Calculated properties

We ran LDA on Nb5N6 [P63/mcm] (-1.5% biaxial strain in the (11-20) plane) and found that its DOS within ~0.4 eV of E_F is 0.276 states/eV per atom, its strain energy E_s is 9.668 meV per atom and its mean in-plane stress σ_∥ (positive = tensile) is -9.540 GPa.

When Fe2CoNi [P4/mmm] is calculated with r2SCAN, the DOS within ~0.4 eV of E_F is 0.751 states/eV per atom, the spin polarization ratio near the Fermi energy is -63.62 % and the largest local spin magnetic moment μ_spin is 2.867 μB.